Simulation summary

- Y-substituted In2O3 (Ia-3, 1.56% of In atoms replaced, dopant density 4.8×10²⁰ cm⁻³), periodic array of neutral dopants, site beside 6 O, at the undoped r2SCAN lattice, site symmetry 2, no spin-orbit coupling: TASK on r²SCAN geometries (remark: not checked against measurements; another form is close in energy, and other methods may prefer it) M_rms·V_cell for dopant scattering of electrons (q = 0.54 Å⁻¹, states 0.99 eV from Ec) 65 eV Å³
- γ-InSe (R3m) doped with Br on 2% of the Se sites (3.4×10²⁰ cm⁻³), bulk layered crystal, periodic array of neutral dopants, site beside 3 In (in its layer's upper half, along z), at the undoped r2SCAN+rVV10 lattice, site symmetry 3m, no spin-orbit coupling: r²SCAN on r²SCAN+rVV10 geometries (remark: not checked against measurements; another form is close in energy, and other methods may prefer it) M_rms·V_cell for dopant scattering of electrons (q = 0.76 Å⁻¹, states 0.73 eV from Ec) 82 eV Å³